Bis(ethylcyclopentadienyl)ruthenium adsorbed on a full inhibitor layer of pyrrole (bound by pyrrole → C4H4N* + ½ H2; 3.9 per nm²) on bare TiN(100) (1.78 nm² cell) was studied in optB88-vdW//r2SCAN+rVV10 (remark: not checked against measurements; its electronic state is in doubt), where its adsorption energy for molecular (undissociated) adsorption, negative if favorable equals -0.87 eV. H2O adsorbed on a full inhibitor layer of CF3COOH (bound by CF3COOH → C2O2F3* + ½ H2; 6.1 per nm²) on pristine Cu(111) (lateral cell area: 1.48 nm²) was studied in rev-vdW-DF2//r2SCAN+rVV10 (remark: r2SCAN+rVV10 missed its lab check on layers' densities and losses; includes a rearrangement of the surface), where its adsorption energy for molecular (undissociated) adsorption, negative if favorable equals -0.71 eV.